Simulation summary

* Y3MgCu3 [Cmcm]: r²SCAN volume 22 Å^3/atom
* W2RhIr2B5 [Imm2]: r²SCAN imaginary part of the dielectric constant due to interband transitions at 3 eV 19, imaginary part of the dielectric constant due to interband transitions at 5 eV 12
* SrLa5As6 [C2/m]: r²SCAN+rVV10 closest La–As contact distance 3.03 Å, closest Sr–As contact distance 3.16 Å
* RhAl6 [Cmcm]: r²SCAN per-atom electron population of the occupied Rh(4d) states 8.5, mean energy of the filled rhodium 4d states measured from the Fermi level -4.19 eV, per-atom electron population of the occupied Al(3p) states 2.1, mean energy of the filled aluminum 3p states measured from the Fermi level -4.70 eV
* NiB4O7 [P6522]: r²SCAN+U closest B–O contact distance 1.43 Å, closest Ni–O contact distance 2.02 Å
* Cu2NpSb2O4Se2 [C2/m]: r²SCAN m_e* along b 3.5 m_e, effective mass of electrons at an angle of 24° to the crystallographic a axis 3.8 m_e, electron effective mass at 7° from [101] 16 m_e
* ScPd2Zn10 [Fmmm]: r²SCAN average QTAIM charge of Sc 1.58 e, average QTAIM charge of Pd -0.71 e, average QTAIM charge of Zn -0.02 e
* C14H18Cl2N2Pt [P21/c]: r²SCAN+rVV10 shifted to the HSE06 gap E_onset (direct absorption, α = 1/μm) 4.20 eV, computed offset of the absorption onset above the band gap 0.15 eV, E_onset (direct absorption, α = 10/μm) 4.49 eV, linear absorption coefficient (direct transitions, 589 nm) 0.00 per μm, ideal solar cell efficiency for a 0.5 μm thick absorber with direct absorption only 0.0 %
* SrCdSn [P63mc]: r²SCAN Fermi-level DOS including spin-orbit effects 0.06 per eV per atom
* BaCu2Se2 [P-3m1]: r²SCAN+SOC split-off energy Δ_so 0.13 eV, spin-splitting energy ΔE (VB) 0.00 meV, k-linear spin-splitting coefficient of the valence band 0.00 eV Å, spin-orbit-induced spin splitting in the conduction band 0.00 meV, conduction-band spin-splitting coefficient α 0.00 eV Å
* K3La3ZrS8 [R-3m]: r²SCAN+rVV10 average QTAIM charge of K 0.82 e, average QTAIM charge of La 1.92 e, average QTAIM charge of Zr 2.23 e, average QTAIM charge of S -1.31 e
* CmMnPO [P4/nmm]: r²SCAN mean net Bader charge per curium atom 1.99 e, average QTAIM charge of Mn 0.79 e, average QTAIM charge of P -1.45 e, average QTAIM charge of O -1.32 e